DFT results

[GGA-PBEsol] BaFe2SnO6 in R3: calculated smallest valence-to-conduction band gap at the same k-point = 0.446 eV
[GGA-PBE] α-LiFeO2-type LiInO2, (001) in-plane biaxial strain of +2.4%, no out-of-plane cell relaxation: calculated smallest valence-to-conduction band gap at the same k-point = 2.386 eV